BiP in C2/m | r2SCAN+rVV10 | interband imaginary permittivity ε″ at 0.5 eV 33 | interband imaginary permittivity ε″ at 0.75 eV 32 | interband imaginary permittivity ε″ at 1 eV 30 | interband imaginary permittivity ε″ at 1.25 eV 20 | interband imaginary permittivity ε″ at 1.5 eV 17 | interband imaginary permittivity ε″ at 2 eV 14